Calculated properties

With r2SCAN meta-GGA, we obtain for Ti2Ni9Si in P4/mmm, #123 a width of hyperbolic range of 0.00 eV and a mean interband ε2 from 800 to 2500 nm of 46.

Calculations on indium bismuthide in Immm, #71 with r2SCAN+rVV10 yield a width of hyperbolic range of 0.00 eV and a mean interband ε2 from 800 to 2500 nm of 35.

Calculations on Ca5Pt3 in I4/mcm, #140 with r2SCAN meta-GGA yield a width of hyperbolic range of 0.00 eV and a mean interband ε2 from 800 to 2500 nm of 28.

Calculations on VCo8 in I4/mmm, #139 with r2SCAN meta-GGA yield a width of hyperbolic range of 0.00 eV and a mean interband ε2 from 800 to 2500 nm of 53.

With r2SCAN meta-GGA, we obtain for Ca2CoAuN in P4/mmm, #123 a width of hyperbolic range of 0.00 eV and a mean interband ε2 from 800 to 2500 nm of 18.

With r2SCAN meta-GGA, we obtain for CaRuGa5 in P4/mmm, #123 a width of hyperbolic range of 0.00 eV and a mean interband ε2 from 800 to 2500 nm of 34.

Calculations on SrAuIn in P-62m, #189 with r2SCAN meta-GGA yield a width of hyperbolic range of 0.00 eV and a mean interband ε2 from 800 to 2500 nm of 35.

With r2SCAN meta-GGA, we obtain for Sr3In8 in Immm, #71 a width of hyperbolic range of 0.00 eV and a mean interband ε2 from 800 to 2500 nm of 25.

Calculations on Y3Ni4Al2 in C2/m, #12 with r2SCAN meta-GGA yield a width of hyperbolic range of 0.00 eV and a mean interband ε2 from 800 to 2500 nm of 37.

Calculations on Ca4Ag3 in R-3m, #166 with r2SCAN meta-GGA yield a width of hyperbolic range of 0.00 eV and a mean interband ε2 from 800 to 2500 nm of 38.

With r2SCAN meta-GGA, we obtain for Sr2Cu3Si in Pmm2 a width of hyperbolic range of 0.00 eV and a mean interband ε2 from 800 to 2500 nm of 29.

With r2SCAN meta-GGA, we obtain for Sc4FePd3 in P4/mmm, #123 a width of hyperbolic range of 0.00 eV and a mean interband ε2 from 800 to 2500 nm of 23.

With r2SCAN meta-GGA, we obtain for Zr4AuGa in P4/mcc a width of hyperbolic range of 0.00 eV and a mean interband ε2 from 800 to 2500 nm of 42.

With r2SCAN meta-GGA, we obtain for MgHf2Pd3 in P4/mmm a width of hyperbolic range of 0.00 eV and a mean interband ε2 from 800 to 2500 nm of 31.

With r2SCAN meta-GGA, we obtain for Ca3Pd3Al8 in C2/m a width of hyperbolic range of 0.00 eV and a mean interband ε2 from 800 to 2500 nm of 41.

Calculations on HfTiPd in P4/mmm, #123 with r2SCAN meta-GGA yield a width of hyperbolic range of 0.00 eV and a mean interband ε2 from 800 to 2500 nm of 35.